First-principles data

compound; case; theory; remark; result
SiCl2I adsorbate on Ni-terminated δ-Ni2Si(100) (lattice axes b < a < c); -; rev-vdW-DF2; "a bond is so stretched that an adsorbate may be little more than its pieces; some starts fell apart, so it may be short-lived"; "shortest bond from adsorbate Cl to surface Ni 2.39 Å; shortest bond from adsorbate Si to surface Ni 2.16 Å; shortest bond from adsorbate I to surface Ni 2.58 Å; longest Cl-Si bond length within the adsorbate 2.19 Å"
SiCl4 adsorbed on bare Ni(100); coverage 1.04 per nm², intact; rev-vdW-DF2; at best metastable, as a reacted form is lower in r2SCAN+rVV10; shortest bond from adsorbate Cl to surface Ni 2.51 Å
BCl3 on clean NiSi(010) (Pnma setting, b the shortest axis); coverage 0.89 per nm², intact; r2SCAN+rVV10; "the thin slab distorts; the surface is metastable, as it has a lower form; at best metastable, as a reacted form is lower in r2SCAN+rVV10"; "shortest bond from adsorbate Cl to surface Ni 2.40 Å; shortest bond from adsorbate Cl to surface Si 2.29 Å; shortest bond from adsorbate B to surface Si 2.08 Å; largest change in B-Cl bond length on adsorption 0.307 Å"